Calculated properties

SG4 run on monoclinic C₁₈H₈N₄O₂ (C2/m, #12), at 0.5 GPa finished: hole mass (harmonic mean over directions) = 1.836 m_e
rev-vdW-DF2 run on monoclinic CuNCO (P2₁/m, #11) finished: hole mass (harmonic mean over directions) = 1.679 m_e, shear modulus (Hill average) = 6.29 GPa, Young's modulus (Hill average) = 16.38 GPa, Poisson's ratio (Hill average) = 0.303
BLYP+D3 run on C4H8N10O8 (P-1) (remark: doubtful) finished: hole mass (harmonic mean over directions) = 3.734 m_e
rMS-RPBEl run on HfTiPt2S8 (P2/m) finished: hole mass (harmonic mean over directions) = 0.581 m_e
MS-PBEl run on Ba3SrNb2O9 (P-3m1), +1.2% uniaxial strain along [11-20] (remark: doubtful) finished: hole mass (harmonic mean over directions) = 1.851 m_e
GLLB-SC run on cubic GaAl₃Sb₄ (P-43m, #215) finished: hole mass (harmonic mean over directions) = 0.172 m_e
mBEEF run on tetragonal Sr₃CaS₄ (P4/mmm, #123) finished: hole mass (harmonic mean over directions) = 0.628 m_e
vdW-DF run on monoclinic sulfur (P2₁/c, #14), at 2 GPa finished: hole mass (harmonic mean over directions) = 1.269 m_e
r²SCAN run on vacancy-ordered double perovskite rubidium hexachloroplatinate (Fm-3m, #225), +0.5% biaxial strain in the (001) plane (remark: doubtful) finished: hole mass (harmonic mean over directions) = 2.780 m_e
DFT-LDA run on Sn4Se3Te (Pm) finished: hole mass (harmonic mean over directions) = 0.315 m_e
HSE run on Tl2NaSbO4 (I-4) (remark: doubtful) finished: hole mass (harmonic mean over directions) = 5.106 m_e
GFN1-xTB (tight binding) run on tetragonal B₇NAs₆ (I-4m2, #119) finished: hole mass (harmonic mean over directions) = 0.253 m_e
SCAN+rVV10 run on K2MgZrSe3S (P1) finished: hole mass (harmonic mean over directions) = 0.714 m_e
r²SCAN run on Ag3AuCd2O8 (P-1) (remark: doubtful) finished: hole mass (harmonic mean over directions) = 3.911 m_e
GLLB-SC run on tetragonal carbon dioxide (P4₂/mnm, #136), at 1.5 GPa (remark: doubtful) finished: hole mass (harmonic mean over directions) = 2.324 m_e
GLLB-SC run on MgHCl (P63/mmc), +2.25% biaxial strain in the (11-20) plane finished: hole mass (harmonic mean over directions) = 1.051 m_e
r²SCAN run on hydrogen bromide phase III, +2.4% biaxial strain in the (001) plane finished: hole mass (harmonic mean over directions) = 1.293 m_e
AM05 run on rhombohedral Sr₄N₂FCl (R-3m, #166) finished: hole mass (harmonic mean over directions) = 2.678 m_e
GGA-PBEsol run on rhombohedral SrIn₂SnO₆ (R-3, #148), +0.5% biaxial strain in the (0001) plane (remark: doubtful) finished: hole mass (harmonic mean over directions) = 2.388 m_e
DFT-LDA run on trigonal Ba₃Mg₂Cu₂Sb₄ (P-3m1, #164) (remark: doubtful: the gap is so narrow that the bands may be inverted) finished: hole mass (harmonic mean over directions) = 0.137 m_e
r2SCAN+D3(BJ) run on C4H12F4O2Se2Sn2 (P-1) finished: hole mass (harmonic mean over directions) = 2.296 m_e
HSE03 run on rhombohedral LiCrSe₂ (R-3m, #166) finished: hole mass (harmonic mean over directions) = 0.567 m_e, largest spin moment on one atom = 3.168 μB
r²SCAN run on MgPb2ZnTe4 (I-4) finished: hole mass (harmonic mean over directions) = 0.606 m_e
r2SCAN+D3(BJ) run on triclinic C₃H₆N₈ (P-1, #2) (remark: doubtful) finished: hole mass (harmonic mean over directions) = 2.783 m_e